Computed values

At the LDA level, SrAuAs in P-6m2 shows a density of states within about 0.2 eV of the Fermi energy of 0.253 states/eV per atom and an average v_F of 3.933 10⁵ m/s.
According to TM, RuCo3Ag in R3m (pressurized to 2 GPa) has a total magnetic moment per atom of 1.1 μB/atom.